Computed values

Formula	Case	Method	Mean length of its W-W bonds to the surface (before the kick) [Å]	Mean length of its W-H bonds to the surface (before the kick) [Å]	Mean length of its H-W bonds to the surface (before the kick) [Å]	W-H bond length within the group (before the kick) [Å]	Total Bader charge of the group (before the kick) [e]	Bader charge of the kicked W (before the kick) [e]
initially bare W(110), then modified (added H: 7.1 per nm²)	recoil ejection of WH from the surface, kick along the outward normal to the group WH as a whole with ligands that it shared with its neighbours, which has 10 W-W, 2 W-H and 2 H-W bonds to the surface and whose W lies 1.07 Å below the highest atom, 0.85 nm² cell at 0 K	r²SCAN	2.91	2.01	2.05	1.89	-0.08	0.35